Si–O bond cleavage in SiF3-OSi(OH)3 (a cluster model of SiO2) by H3PO4 together with H3O⁺ in aqueous solution, 3 extra explicit water molecules, etchant 1 M with components pre-complexed, second non-lowest alternative, associative route | r²SCAN-D4/SMD//B3LYP-D4 (remark: this method missed its lab check) | activation free energy at 25 °C (largest rise from the reactants or any earlier minimum) 64.2 kJ mol⁻¹